Simulation summary

At the DFT-r2SCAN level, the (11-20) surface of HfZrCN (P3m1) (6.4 Å film) shows a work function φ of 3.5 eV.
According to HSE03, BaCuAgO2 (C2/c) has a calculated electronic band gap of 3.0 eV.
At the DFT-r2SCAN level, BaSrBi4O12 (C2/m) (remark: doubtful) shows an orientationally averaged effective hole mass (harmonic average) of 4.218 m_0.
At the vdW-DF2 level, the (100) surface of Ba2ThAg2Se5 (C2/m) (6.3 Å slab) shows an E_vac − E_CBM of 3.5 eV.
According to SOGGA11, Si_Ga in Zr2InGa2 (P4/mbm) (doped with 12.5% silicon) has a DOS within ~0.4 eV of EF of 0.605 states/eV per atom.
According to DFT-PBEsol, the (100) surface of Lu2TlF7 (Cmmm) (13.7 Å slab) has a surface energy γ of 0.4 J/m2.
According to SevenNet-l3i5 (machine-learned potential), Vac_B^{×} (site 1 of 2) in Ca4PrB3O10 (Cm) (36-atom supercell, elemental reference states) has a ΔEf of 8.9 eV.
According to HSEsol+SOC, the (001) surface of PdAu2Al6 (Immm) (19.0 Å film) (remark: doubtful: it includes the strain energy of another functional's geometry) has a surface energy γ of 1.4 J/m2.
According to DFT-r2SCAN, yttrium scandate (R-3) has a volume per atom of 13 Å³/atom.
According to r2SCAN+SOC, Ca_i^{×} in Ca5InGa2 (Fmmm) (32-atom supercell, elemental reference states) (remark: doubtful: it includes the strain energy of another functional's geometry) has a ΔEf of 1.0 eV.
At the DFT-PBEsol level, the (11-20) surface of LaFe2Si (R-3m) (4.0 Å slab) shows a work function φ of 3.8 eV.
At the DFT-HSE06 level, the (110) surface of Mg2NF (I41/amd) (7.4 Å slab) shows a surface energy γ of 2.3 J/m2.
According to DFT-PBEsol, Au_Zn (6-fold site) in Cu2ZnO4 (R3m) (on 1 of 4 sublattice sites) has a DOS within ~0.4 eV of EF of 0.859 states/eV per atom.
At the DFT-HSE06 level, CeSn (P63/mmc) (remark: doubtful: it includes the strain energy of another functional's geometry) shows a ΔHf of -0.4 eV per atom.
At the DFT-HSE06 level, the (010) surface of YSbS3 (P21/m) (12.2 Å slab) shows a calculated electronic band gap of 2.2 eV.
At the PBEsol+DMFT level, C substituting for B in HfCo2B2 (I4/mmm) (1 in 10) shows a highest long-lived on-site d-electron moment in the paramagnetic (PM) phase of 0.081 Bohr magnetons and a largest instantaneous d-shell magnetic moment of 1.428 Bohr magnetons.